First-principles data

La2IrPt3Ga4 (space group C222, no. 21), substitutional silicon on the gallium site (Si_Ga) (site 3 of 3), 1 in 12; DFT-PBEsol; substitution energy: -0.9 eV
Cd4ZnSeTe4 (space group I-4m2, no. 119), substitutional gallium on the cadmium site (Ga_Cd) (next to 4 Te), 1 in 20; MACE-MPA-0 (machine-learned potential); substitution energy: 0.6 eV